| compound | space group | functional | average QTAIM atomic volume of Li [Å³] | average QTAIM atomic volume of Sr [Å³] | average QTAIM atomic volume of Ru [Å³] | average QTAIM atomic volume of O [Å³] |
|---|---|---|---|---|---|---|
| LiSr6Ru2O12 | C2/m, no. 12 | r2SCAN | 2.7 | 16.3 | 9.3 | 13.9 |